First-principles data

| Crystal | Space group | Case | Theory | Remark | Result |
|---|---|---|---|---|---|
| self-trapped-hole peroxide state (q = +2) in low-density amorphous InGaZnO4 (ρ = 5.53 g/cm³) | - | on atoms within a few Å of an O site at the top of the valence band, originally bonded to Ga at 1.82 Å, Zn at 2.03 Å, In at 2.05 Å, Fermi level at the conduction band minimum, against the perfect film | HISS | a learned potential made the glass; not checked against measurements, and a related check on crystals missed; one site in one model | energy required to form the defect in charge state +2 4.16 eV |
| the gas-phase insertion ZrF4 + SiCl2 → Zr(SiCl2F)F3 | - | - | r²SCAN-D4//ωB97X-D3(BJ) | the same calculation in ωB97M-V missed its lab check on transition metals' reaction enthalpies | ΔH of reaction at 298 K -70.6 kJ mol⁻¹ |
| bare (0001) face of ruthenium | - | reaction [C2H5O]* + Ru(chd)(CO)3 → [C2H5O]Ru(chd)(CO)2* + CO (Ru(chd)(CO)3 = tricarbonyl(1,3-cyclohexadiene)ruthenium) at a full inhibitor layer of ethanol (bound by EtOH → C2H5O* + ½ H2; 5.7 per nm²), less one molecule per cell,, 1.57 nm² surface unit cell, gas-phase pressure of 10 Pa | transition-state theory on r²SCAN+rVV10 | not checked against measurements; from a constrained structure, not a true saddle; the top may be a constrained point on the way into the layer; with estimated vibrations | log10 of the pre-exponential factor for the reaction from the adsorbed state in s⁻¹ at 250 °C 12.1; log k (base 10, k in s⁻¹) for the surface reaction from the adsorbed state at 250 °C 2.2 |
| 5-atom Cu nanocluster on OH- and H-functionalized Si(100)-(2×1) (one of each per dimer, all OH along one edge of the row) | - | lowest-energy geometry found, no chemical reaction with the support | r²SCAN+rVV10 | this method missed its lab check; an atom lies within the surface; includes the cost of raising sunken adatoms to the surface; rests on an intact structure that is metastable against reacting with the surface | energy per atom to break the cluster up completely into isolated adatoms on the surface 0.56 eV |
| Σ11 (113)[1-10] symmetric tilt grain boundary in fluorite CoSi2 | - | - | r²SCAN | not checked against measurements | EGB 1.024 J/m²; ΔV/A 0.06 Å |
| the gas-phase abstraction Zn(C2H5)2 + CH3 → Zn(CH3CH)(C2H5) + CH4 | - | - | ωB97M-V//ωB97X-D3(BJ) | this method missed its lab check on activation energies | Δ‡H at 298 K (doublet PES, referenced to separated reactants) 41.8 kJ mol⁻¹ |
| α-cristobalite SiO2(101) surface with 4.9 single silanol groups/nm² | - | reaction O-SiH2(NEt2)* + NH2 → O-SiH(NEt2)* + NH3 (hydrogen abstraction by a radical; following O-H* + SiH2(NEt2)2 → O-SiH2(NEt2)* + HNEt2; the grafted Si is bonded to one O of the surface), computational cell spanning 1.63 nm^2 | r²SCAN+rVV10 | - | TS bond length of the new N-H bond 1.57 Å; saddle-point distance R(Si···H) of the bond broken in the reaction 1.58 Å; lower bound on the magnitude of the unstable-mode frequency at the transition state 408 cm⁻¹ |
| amorphous indium gallium zinc oxide with an atomic ratio of In:Ga:Zn = 3:2:1 | - | O atom (neighbours Ga at 1.83 Å (which has 4 O), Ga at 1.88 Å (4 O), Ga at 1.92 Å (5 O); 2.4 Å from the defect) at an O vacancy (charge 0; the missing O was bonded to 2 In and 2 Ga; nearest metals In at 1.9 Å, Ga at 2.2 Å, In at 2.3 Å, Ga at 2.4 Å and In at 2.9 Å) | r²SCAN | such values missed their lab check; a learned potential made the glass | electric quadrupole coupling constant C_Q of the O-17 nucleus 5.62 MHz; EFG asymmetry parameter η 0.49 |
| the reaction PCH3* → CH3* + P* on Al-terminated θ-CuAl2(001) | - | - | rev-vdW-DF2 | - | r(C···P) of the scissile bond in the transition structure 2.39 Å; abs(ν_imag) at the TS, rigid slab 382 cm⁻¹; net QTAIM charge on the adsorbate in the transition state -1.85 e; zero-point energy correction to the forward activation energy -0.08 eV |
| amorphous In-Zn oxide (In:Zn = 1:5) | - | O atom (bonded to 4 Zn; 2.85 Å from the defect) at an O vacancy holding two H (charge 0; as two H on metals; the missing O was bonded to 1 In and 3 Zn; nearest metals Zn at 2.0 Å, Zn at 2.1 Å, In at 2.4 Å, Zn at 2.6 Å and Zn at 2.6 Å) | HSE06 on r²SCAN geometries | such values missed their lab check; a learned potential made the glass | electric quadrupole coupling constant C_Q of the O-17 nucleus 1.67 MHz |
| Cu_Ni at the Σ5 (310)[001] STGB of CsCl-type NiAl | - | one solute per 0.78 nm² of boundary area | r²SCAN | not checked against measurements | energy of the solute at its most stable segregation site minus that on a substitutional site in bulk NiAl -0.26 eV |
| gas-phase dissociative ionization e⁻ + AlBr3(py) → AlBr3 + pyridine⁺ + 2 e⁻ | - | py: pyridine | ωB97M-V//ωB97X-D3(BJ) | not checked against measurements | thermodynamic threshold (T = 0 K) 10.83 eV |
| gas-phase reaction AlH3(OMe2) → AlH3 + Me2O | - | - | a collision-limit estimate on ωB97M(2)//PBE0-D3(BJ) | not checked against measurements | maximum possible log10 k∞ at 200 °C, k∞ in s⁻¹ 6.2; maximum possible log10 k∞ at 300 °C, k∞ in s⁻¹ 8.0; maximum possible log10 k∞ at 400 °C, k∞ in s⁻¹ 9.3 |
| isolated neutral Ti–Mo diatomic system | - | lowest-energy state found, ratio of the interatomic potential to the unscreened nuclear repulsion | scalar-relativistic r²SCAN | not checked against measurements; r2SCAN's free Ti atom has a configuration that isn't the lowest in CCSD(T) | screening function φ(1.5 Å) 0.000426; screening function φ(1.6 Å) 6.46e-05; screening function φ(1.8 Å) -0.000212; screening function φ(2 Å) -0.000296 |
| (-111)-oriented monoclinic HfO2 after surface hydroxylation (2.3 × 10¹⁴ terminal and 2.3 × 10¹⁴ bridging OH groups/cm²) | - | Hf atom (in C7H12HfNO; bonded to O, N and 5 C, and to 2 O of the surface) of the adsorbed product of the step O-Hf(C5H5)(NMe2)2* + H2O → O-Hf(C5H5)(NMe2)(OH)* + HNMe2 (earlier: HfCp(NMe2)3 binds at O-H and loses NMe2 as HNMe2), adsorbate coverage of 0.76 per nm² | HSE06 ΔSCF on r²SCAN+rVV10 geometries | its lab check passed, but had no case like this; the product may have lower forms; less sure for a transition metal in a compound | XPS chemical shift of Hf 4f7/2 from the substrate component -0.15 eV |
| breaking of the Al-O bond in a cluster model of Al2O3, AlF2(H2O)-OAl(OH)2(H2O), on reaction with OH⁻ in the aqueous phase | - | hydrolysis reaction, 3 additional explicit waters, etchant concentration 1 mol/L | PBE0-D3(BJ)/SMD//B3LYP-D4 | this method missed its lab check; the change with temperature is unreliable; the metal has fewer neighbors than in many solids, so may react far more easily than its film; the metal may hold too few waters; ωB97M-V's barriers on metals are below measured ones; forms with a further bridge, which can be much lower, were left out | per-bond log10 TST rate (rate in s⁻¹) for 1 M etchant at T = 80 °C 9.8 |
| wz-GaN:Li,Ta with 12.5% Li and 12.5% Ta as percentages of all cation sites | - | σ = 0, single SQS configuration, Ga36Li6Ta6N48 | HSE06 | not checked against measurements; functionals disagree widely | electromechanical coupling coefficient k_t² 0.4 % |
| amorphous indium gallium zinc oxide with an atomic ratio of In:Ga:Zn = 4:2:3 | - | O atom (bonded to 3 In and 1 Zn; 3.63 Å from the defect) at an O vacancy holding one H (charge -1; as H on metal; the missing O was bonded to 1 In, 1 Ga and 2 Zn; nearest metals In at 1.4 Å, In at 2.1 Å, In at 2.1 Å, Zn at 3.0 Å and Ga at 3.4 Å) | LAK on r²SCAN geometries | such values missed their lab check; a learned potential made the glass; metals trap two of the electrons, and in HSE06 such forms are almost never as stable as charge +1 | electric quadrupole coupling constant C_Q of the O-17 nucleus -2.19 MHz |
| bare (110) face of molybdenum | - | reaction HfCp(NMe2)3 → Hf(C5H5)(NMe2)2* + NMe2* (HfCp(NMe2)3 = (cyclopentadienyl)tris(dimethylamido)hafnium), 1.12 nm² surface unit cell, gas-phase pressure of 10 Pa | transition-state theory on optB88-vdW//r²SCAN+rVV10 | r2SCAN+rVV10 missed its lab check on sticking probabilities; crowded by its periodic images; with estimated vibrations | log10 of the net rate per site in s⁻¹ at 150 °C, ignoring competing reactions 4.1; log10 of the net rate per site in s⁻¹ at 250 °C, ignoring competing reactions 4.0; log10 of the net rate per site in s⁻¹ at 350 °C, ignoring competing reactions 3.6; log10 of the net rate per site in s⁻¹ at 450 °C, ignoring competing reactions 3.1 |
| gaseous WCl2Br⁺ | - | triplet, cation of: bromodichlorotungsten | ωB97X-D3(BJ) | a ground state's spin is unsure | zero point energy (ZPE) 0.093 eV |
| ALD surface step NH3* + Br* → NH2* + HBr* on the Al-terminated γ-TiAl(110) slab | - | - | harmonic transition-state theory on rev-vdW-DF2 | this method missed its lab check on barriers; a lower minimum lies just before the saddle | log10 k_fwd (s⁻¹ per site, unit coverages) at 200 °C -2.1; log10 k_fwd (s⁻¹ per site, unit coverages) at 300 °C 0.4; log10 k_fwd (s⁻¹ per site, unit coverages) at 400 °C 2.1 |
| alpha-silicon nitride | P31c | substitutional beryllium impurity at the silicon site, Wyckoff position 6c, coordinated by 4 N at an average distance of 1.73 Å | r²SCAN with HSE06 band edges | - | ZPL (e⁻ capture at q = -1) 4.27 eV; relaxation energy for electron capture in charge state -1 0.65 eV; mean energy of the phonons coupled to electron capture by a center of charge -1 99 meV; HR factor S, lower limit (e⁻ capture, charge state -1) 6.5; classical nonradiative multiphonon (NMP) barrier for electron capture in charge state -1 5.06 eV; spectral width of the emission at T = 300 K (e⁻ capture, initial q = -1) 0.61 eV |
| adsorbed SiF2CH3 on tetragonal MoSi2(112) (Si termination, 14.5 F/nm² preadsorbed) | - | periodic surface cell of 1.24 square nanometres | r²SCAN+rVV10//rev-vdW-DF2 | the same calculation in rev-vdW-DF2 missed its lab check on clean surfaces; the surface itself rearranges; the layer rearranges into a higher form than its reference, and a lower one may exist; an adsorbed state may be short-lived; the layer has a lower arrangement that the search missed; may include a further rebuilding of the surface | reaction energy of formation from gaseous CH4, SiH4, HF and H2 -2.19 eV; change in adsorbate binding energy from the clean surface (positive = weakened, negative = strengthened) 1.20 eV |
| amorphous In-Ga-Zn oxide (In:Ga:Zn = 4:1:1) | - | O atom (bonded to 2 In and 1 Ga; 3.87 Å from the defect) at interstitial H (charge -1; as a hydroxyl; nearest metals In at 2.3 Å, Zn at 2.4 Å, In at 2.5 Å, Zn at 2.5 Å and In at 2.7 Å) | HSE06 on r²SCAN geometries | such values missed their lab check; a learned potential made the glass; it may ionize in a larger cell; metals trap two of the electrons, and in HSE06 such forms are almost never as stable as charge +1 | electric quadrupole coupling constant C_Q of the O-17 nucleus 6.21 MHz |